Computed values

formula & system & functional & Ti 4s character of the added electron's orbital in the geometry-optimised anion [%] & proportion of the added electron's orbital lying outside the occupied shells of the free atoms at the optimized anion geometry [%] & root-mean-square orbital radius r$_{rms}$ of the excess electron (relaxed anion) [Å] \\
\hline
gaseous Ti(OtBu) & name: (tert-butoxo)titanium & ωB97M-V//ωB97X-D3(BJ) & 78 & 17 & 2.7 \\